- trigonal TiSnS3Se in P3m1: PBE+D3(BJ) calculated density 4.559 g cm⁻³, average nearest-neighbor distance 2.546 Å, lattice constant a 3.501 Å, length of lattice vector c 11.73 Å, mean bond length between the Ti site and its 6 nearest neighbours 2.527 Å
- trigonal Zn6Bi3BrCl2 in P31m: PBE+D3(BJ) calculated density 5.548 g cm⁻³, average nearest-neighbor distance 2.653 Å, lattice constant a 7.856 Å, length of lattice vector c 6.552 Å, mean bond length between the Bi site and its 4 nearest neighbours 2.644 Å
- tetragonal Sr3HfSn2O9 (strontium hafnium tin oxide) in P4/mmm: r²SCAN calculated density 6.704 g cm⁻³, average nearest-neighbor distance 2.203 Å, lattice constant a 4.086 Å, length of lattice vector c 12.21 Å, mean bond length between the Sn site and its 6 nearest neighbours 2.038 Å
- trigonal Cu2ScGaO4 (copper scandium gallium oxide) in P-3m1: GGA-PBEsol calculated density 5.416 g cm⁻³, average nearest-neighbor distance 1.879 Å, lattice constant a 3.087 Å, length of lattice vector c 11.36 Å, mean bond length between the Sc site and its 6 nearest neighbours 2.073 Å
- rhombohedral SnPbSeTe in R3m: rVV10 calculated density 6.893 g cm⁻³, average nearest-neighbor distance 3.129 Å, lattice constant a 4.493 Å, mean bond length between the Pb site and its 6 nearest neighbours 3.208 Å
- cubic K3FeF6 (potassium iron fluoride) in Fm-3m: GGA-PBEsol calculated density 2.811 g cm⁻³, average nearest-neighbor distance 2.229 Å, lattice constant a 8.787 Å, mean bond length between the Fe site and its 6 nearest neighbours 1.944 Å
- tetragonal SrSnO3 in I4/mcm, at 7.5 GPa: GGA-PBE calculated density 6.444 g cm⁻³, average nearest-neighbor distance 2.154 Å, shortest Sn–X distance (X any atom) 2.049 Å [observed: SrSnO3 (perovskite, Pnma) at ambient pressure: density = 6.434 g/cm³ (from unit-cell volume)]
- MnPtS2 in C2/m: GGA-PBE calculated density 7.170 g cm⁻³, average nearest-neighbor distance 2.394 Å, lattice constant a 7.450 Å, b-axis lattice constant 3.584 Å, length of lattice vector c 5.937 Å, cell angle beta (conventional cell) 113.4 degrees
- trigonal ordered NbS0.5Se1.5 in P3m1: PBE+D3(BJ) calculated density 6.118 g cm⁻³, average nearest-neighbor distance 2.549 Å, lattice constant a 3.390 Å, length of lattice vector c 12.40 Å, mean bond length between the Nb site and its 6 nearest neighbours 2.561 Å
- trigonal HfMoSTe3 in P3m1: rev-vdW-DF2 calculated density 7.472 g cm⁻³, average nearest-neighbor distance 2.698 Å, lattice constant a 3.606 Å, length of lattice vector c 13.60 Å, mean bond length between the Hf site and its 3 nearest neighbours 2.526 Å
- tetragonal PbGe4S5 in I4/mmm: GGA-PBEsol calculated density 5.263 g cm⁻³, average nearest-neighbor distance 2.558 Å, lattice constant a 3.885 Å, length of lattice vector c 27.51 Å, mean bond length between the Ge site and its 6 nearest neighbours 2.732 Å
- hexagonal PbZrSe3 (lead zirconium selenide) in P63/mmc: r²SCAN calculated density 6.461 g cm⁻³, average nearest-neighbor distance 2.842 Å, lattice constant a 7.038 Å, length of lattice vector c 6.415 Å, mean bond length between the Pb site and its 12 nearest neighbours 3.631 Å
- Ge9Sn in Imm2: GGA-PBEsol calculated density 5.337 g cm⁻³, average nearest-neighbor distance 2.477 Å, lattice constant a 4.081 Å, b-axis lattice constant 20.41 Å, length of lattice vector c 5.770 Å, mean bond length between the Sn site and its 4 nearest neighbours 2.612 Å
- cubic In2Sn intermetallic in Fm-3m: r²SCAN calculated density 6.267 g cm⁻³, average nearest-neighbor distance 3.106 Å, lattice constant a 7.174 Å, mean bond length between the In site and its 4 nearest neighbours 3.106 Å
- orthorhombic Sn4O7Te in Pmm2: GGA-PBEsol calculated density 6.521 g cm⁻³, average nearest-neighbor distance 2.131 Å, lattice constant a 3.285 Å, b-axis lattice constant 3.936 Å, length of lattice vector c 14.07 Å, mean distance between the Sn site and its first-shell neighbors 2.179 Å
- Rh2O3(II)-type Ga2O3: GGA-PBEsol calculated density 6.591 g cm⁻³, average nearest-neighbor distance 1.942 Å, lattice constant a 7.356 Å, b-axis lattice constant 5.013 Å, length of lattice vector c 5.122 Å, mean bond length between the Ga site and its 6 nearest neighbours 2.011 Å [observed: Ga2O3 (alpha, R-3c): density = 6.44 g/cm³]
- cubic ZrMg intermetallic in Pm-3m: GGA-PBEsol calculated density 4.522 g cm⁻³, average nearest-neighbor distance 3.020 Å, lattice constant a 3.488 Å, mean bond length between the Zr site and its 14 nearest neighbours 3.221 Å
- AgGaTe2 in Pmn21: GGA-PBEsol calculated density 5.977 g cm⁻³, average nearest-neighbor distance 2.617 Å [observed: AgGaTe2 (chalcopyrite, I-42d): density = 6.05 g/cm³ (X-ray)]
- tetragonal PbCdGeS4 in I-4: GGA-PBEsol calculated density 4.542 g cm⁻³, average nearest-neighbor distance 2.358 Å, lattice constant a 6.551 Å, length of lattice vector c 8.867 Å, mean bond length between the S site and its 3 nearest neighbours 2.535 Å
- orthorhombic ZnSiO3 in Imm2, starting from the monoclinic Cm structure: GGA-PBEsol calculated density 5.335 g cm⁻³, average nearest-neighbor distance 1.836 Å, lattice constant a 2.759 Å, b-axis lattice constant 10.86 Å, length of lattice vector c 5.881 Å, shortest Zn–X distance (X any atom) 1.982 Å [observed: ZnSiO3 (ilmenite, R-3): density = 5.253 g/cm³ (X-ray density, powder X-ray diffraction)]
- In in P6/mmm: GGA-PBE calculated density 6.769 g cm⁻³, length of lattice vector c 3.163 Å [observed: In (distorted ccp, I4/mmm): density = 7.31 g/cm³]
- monoclinic YSc6GaN8 (yttrium scandium gallium nitride) in Pm: DFT-LDA calculated density 5.022 g cm⁻³, average nearest-neighbor distance 2.170 Å, lattice constant a 6.291 Å, b-axis lattice constant 3.158 Å, length of lattice vector c 8.995 Å, cell angle beta (conventional cell) 90.36 degrees
- monoclinic ScNbO4 (scandium niobium oxide) in P21/c: GGA-PBE calculated density 5.024 g cm⁻³, average nearest-neighbor distance 1.997 Å, lattice constant a 5.142 Å, b-axis lattice constant 5.054 Å, length of lattice vector c 5.159 Å, cell angle beta (conventional cell) 95.67 degrees
- trigonal MoWNi intermetallic in P3m1: GGA-PBEsol calculated density 13.29 g cm⁻³, average nearest-neighbor distance 2.634 Å, lattice constant a 2.695 Å, length of lattice vector c 6.720 Å, mean bond length between the W site and its 12 nearest neighbours 2.736 Å